Computed values

- Sc2Mo4Co3C3 (C2/c, no. 15): r²SCAN shortest Mo–C bond length 2.05 Å, shortest Sc–C bond length 2.35 Å, shortest Mo–Co bond length 2.61 Å
- FePd3 (Pmmn): r²SCAN shortest Fe–Pd bond length 2.71 Å, nearest-neighbour Pd–Pd distance 2.71 Å
- Ca2TiRh4As3 (P-4m2, no. 115): r²SCAN shortest Rh–As bond length 2.44 Å, shortest Ti–Rh bond length 2.52 Å, shortest Ca–As bond length 3.08 Å
- Pd3Ag2Ga (Cmmm, no. 65): r²SCAN shortest Pd–Ga bond length 2.60 Å, shortest Pd–Ag bond length 2.69 Å
- NaYCo2F8 (Cmmm, no. 65): r2SCAN+U shortest Co–F bond length 2.02 Å, shortest Y–F bond length 2.16 Å, shortest Na–F bond length 2.23 Å
- CaAu6In (Pm-3, no. 200): r²SCAN nearest-neighbour Au–Au distance 2.68 Å, shortest Au–In bond length 3.01 Å, shortest Ca–Au bond length 3.02 Å
- NdPuN2I (P21/m, no. 11): r²SCAN shortest Pu–N bond length 2.13 Å, shortest Nd–N bond length 2.36 Å, shortest Nd–I bond length 3.42 Å
- FrMnF3 (R-3m, no. 166): r2SCAN+U shortest Mn–F bond length 2.11 Å, shortest Fr–F bond length 3.20 Å
- HfNb3 (Cmcm, no. 63): r²SCAN nearest-neighbour Nb–Nb distance 2.80 Å, shortest Hf–Nb bond length 2.94 Å
- CaSeO3 (P21/m): r²SCAN shortest Se–O bond length 1.69 Å, shortest Ca–O bond length 2.48 Å
- Y2AgAu (Fm-3m, no. 225): r²SCAN shortest Y–Ag bond length 3.12 Å, shortest Y–Au bond length 3.12 Å
- TlPbO2Br (P21/m): r2SCAN+rVV10 shortest Tl–O bond length 2.21 Å, shortest Pb–O bond length 2.36 Å, shortest Tl–Br bond length 2.65 Å
- Ba2Sn(OH)8 (P21/c, no. 14): r²SCAN shortest O–H bond length 0.97 Å, shortest Sn–O bond length 2.06 Å, shortest Ba–O bond length 2.64 Å
- Ba(OH)F (Pmn21, no. 31): r²SCAN shortest O–H bond length 0.97 Å, shortest H–F bond length 1.89 Å, shortest Ba–F bond length 2.64 Å
- YPoI (Pmmn, no. 59): r2SCAN+rVV10 shortest Y–I bond length 3.04 Å, shortest Y–Po bond length 3.13 Å
- SrFe2C2 (I4/mmm, no. 139): r²SCAN shortest Fe–C bond length 1.92 Å, shortest Sr–C bond length 3.10 Å
- Sc3Mg12Ag (P4/mmm, no. 123): r²SCAN shortest Mg–Ag bond length 2.97 Å, nearest-neighbour Mg–Mg distance 2.97 Å, shortest Sc–Mg bond length 3.17 Å
- LaCu3Si2 (C2/m, no. 12): r²SCAN shortest Cu–Si bond length 2.36 Å, shortest La–Si bond length 3.13 Å
- TiVC2 (P63/mmc, no. 194): r²SCAN shortest V–C bond length 2.10 Å, shortest Ti–C bond length 2.14 Å
- Li2P3 (C2/m, no. 12): r²SCAN nearest-neighbour P–P distance 2.19 Å, shortest Li–P bond length 2.53 Å
- K2Np3O8(TeO3)2 (P-1, no. 2): r2SCAN+U shortest Np–O bond length 1.78 Å, shortest Te–O bond length 1.87 Å, shortest K–O bond length 2.76 Å
- Ca3Ni2Sn4 (C2/m, no. 12): r²SCAN shortest Ni–Sn bond length 2.51 Å, shortest Ca–Ni bond length 3.10 Å, shortest Ca–Sn bond length 3.24 Å
- CsKSb2O4 (C2, no. 5): r²SCAN shortest Sb–O bond length 1.97 Å, shortest K–O bond length 2.72 Å, shortest Cs–O bond length 2.91 Å
- NaTl2CrF6 (Fm-3m, no. 225): r2SCAN+U shortest Cr–F bond length 1.92 Å, shortest Na–F bond length 2.29 Å, shortest Tl–F bond length 2.98 Å